{"formula": "Ni₄CuAl₅", "sg": "P4/m", "xc": "DFT (r2SCAN)", "cell parameter a [Å]": 6.473, "lattice parameter c [Å]": 2.847, "density [g/cm³]": 6.029, "avg. NN distance r_NN [Å]": 2.481}
{"formula": "HfTaC₂", "sg": "R3̄m", "xc": "DFT (PBEsol)", "cell parameter a [Å]": 3.195, "lattice parameter c [Å]": 15.71, "density [g/cm³]": 13.75, "avg. NN distance r_NN [Å]": 2.248, "experimental value": "Ta0.5Hf0.5C (alloy, rock salt, Fm-3m): density = 13.6 g/cm³ (X-ray diffraction)"}
{"formula": "Nb₂W₃", "sg": "Fmmm", "case": "+3% biaxial strain parallel to (001)", "xc": "DFT (PBEsol)", "cell parameter a [Å]": 3.286, "unit cell dimension b [Å]": 4.638, "lattice parameter c [Å]": 22.02, "density [g/cm³]": 14.60, "avg. NN distance r_NN [Å]": 2.728, "minimum first-shell coordination distance d_min of W [Å]": 2.684}
{"formula": "TaNb₅As₂P₄", "sg": "Imm2", "xc": "DFT (PBEsol)", "cell parameter a [Å]": 3.339, "unit cell dimension b [Å]": 3.371, "lattice parameter c [Å]": 34.24, "density [g/cm³]": 7.922, "avg. NN distance r_NN [Å]": 2.530, "minimum first-shell coordination distance d_min of Ta [Å]": 2.522}
{"formula": "Ag₂CoGe₂O₆", "sg": "Fdd2", "xc": "PBE+U", "cell parameter a [Å]": 7.461, "unit cell dimension b [Å]": 22.24, "lattice parameter c [Å]": 7.976}
{"formula": "GeBiSbTe4", "sg": "R3m", "xc": "rev-vdW-DF2", "cell parameter a [Å]": 4.315, "lattice parameter c [Å]": 41.54, "density [g/cm³]": 6.794, "avg. NN distance r_NN [Å]": 3.011, "minimum first-shell coordination distance d_min of Sb [Å]": 3.034, "longest Sb bond length in the first coordination shell [Å]": 3.163}
{"formula": "CrTe₂", "case": "2D sheet", "xc": "DFT (PBE)", "cell parameter a [Å]": 3.697, "avg. NN distance r_NN [Å]": 2.704, "z_max − z_min of the atomic positions [Å]": 3.321}
{"formula": "K2Ag2SeTe", "sg": "P4mm", "case": "+0.8% uniaxial strain along [001]", "xc": "DFT (PBEsol)", "cell parameter a [Å]": 4.575, "lattice parameter c [Å]": 7.831, "density [g/cm³]": 5.069, "avg. NN distance r_NN [Å]": 3.001, "minimum first-shell coordination distance d_min of Ag [Å]": 2.799, "longest Ag bond length in the first coordination shell [Å]": 2.852}
{"formula": "Ga₃PAsSb", "sg": "Imm2", "xc": "DFT (PBE)", "cell parameter a [Å]": 4.117, "unit cell dimension b [Å]": 4.118, "lattice parameter c [Å]": 17.49, "density [g/cm³]": 4.892, "avg. NN distance r_NN [Å]": 2.494}
{"formula": "Ba₂MnVO₆", "sg": "Pmm2", "case": "-1.5% biaxial strain parallel to (001)", "xc": "DFT (PBEsol)", "cell parameter a [Å]": 3.856, "unit cell dimension b [Å]": 7.604, "lattice parameter c [Å]": 4.039, "density [g/cm³]": 6.681, "avg. NN distance r_NN [Å]": 2.038, "minimum first-shell coordination distance d_min of Mn [Å]": 1.928}
{"formula": "WMo", "sg": "P2₁/m", "xc": "DFT (PBEsol)", "cell parameter a [Å]": 2.721, "unit cell dimension b [Å]": 4.454, "lattice parameter c [Å]": 5.210, "density [g/cm³]": 14.95, "avg. NN distance r_NN [Å]": 2.717, "β (conventional cell) [°]": 100.0}
{"formula": "PtNiGeSi", "sg": "P21/m", "case": "-2.25% biaxial strain in the (100) plane", "xc": "DFT (PBE)", "cell parameter a [Å]": 5.631, "unit cell dimension b [Å]": 3.472, "lattice parameter c [Å]": 5.860, "density [g/cm³]": 10.28, "avg. NN distance r_NN [Å]": 2.352, "minimum first-shell coordination distance d_min of Si [Å]": 2.281}